1. Co, film with its surfaces parallel to the (0001) planes, roughly 10 Å in thickness, outermost Co sites occupied by Rh: HISS calculated band gap 0.00 eV